With Boltzmann equation in PET-MAD, on a structure that the potential relaxed and DFT didn't, we obtain for Sr2CaBi2 in Pnma (temperature: 300) a mean lattice thermal conductivity at 300 K by the Boltzmann equation in a learned potential of 0.66 W/(m K), a lattice thermal conductivity in its best direction at 300 K by the Boltzmann equation in a learned potential of 0.90 W/(m K), a lattice thermal conductivity in its worst direction at 300 K by the Boltzmann equation in a learned potential of 0.50 W/(m K), a ratio of the best direction's lattice thermal conductivity to the worst's at 300 K by the Boltzmann equation in a learned potential of 1.78, a mean lattice thermal conductivity with one isotope of each element at 300 K by the Boltzmann equation in a learned potential of 0.66 W/(m K) and a mean width of the phonons, as a share of their frequency, at 300 K by the Boltzmann equation in a learned potential of 3.20 %.
Calculations on Si<sub>2</sub>O<sub>3</sub> in R-3c (gap: HSE06, wavelength: 589, thickness: 500) with r2SCAN with independent particles and HSE06's gap, at 589 nm yield a refractive index at 589 nm, if that lies below the direct gap of 1.63 and a birefringence at 589 nm, if that lies below the direct gap of 0.024.
With HSE06 with spin-orbit coupling, on the junction's k-mesh, we obtain for BiZnMgCsSe in C222<sub>1</sub> (donors: 10, acceptors: 10, bias: 0.3) a computed band gap of the junction's crystal, with spin-orbit coupling of 1.31 eV.
Calculations on MgRh3Al2 in P4/mmm with r2SCAN meta-GGA yield a computed band gap of 0.00 eV.
With r2SCAN meta-GGA, we obtain for Pt2Si in I4/mmm a density of 14.99 g/cm³, an energy above competing phases of -73 meV/atom, a cohesive energy of 6.11 eV/atom and a states at Fermi level of 0.23 per eV per atom. When Pt2Si (I4/mmm) is measured, the density is 16.268 g/cm³ (X-ray).
Calculations on SrSb<sub>4</sub>Te<sub>6</sub>I<sub>2</sub> in C222<sub>1</sub> with HSE06 hybrid DFT yield a computed least direct gap of 1.19 eV and a computed band gap with spin-orbit coupling of 1.06 eV.
With r2SCAN meta-GGA, we obtain for Ir4Sb9As3 in R3 a bulk modulus of 115 GPa.
With r2SCAN meta-GGA, we obtain for Ac<sub>4</sub>AsS<sub>3</sub> in C2/m a least plasma energy over polarisations of 4.78 eV, a ratio of the second-greatest to the greatest of the three principal plasma energies of 0.95, a share of sunlight that a flat surface absorbs of 42 %, a transmittance of daylight through a film 200 nm thick of 13 %, a plasmonic quality −ε1/ε2 at 555 nm of 0.00 and a reflectance at 555 nm of 4 %.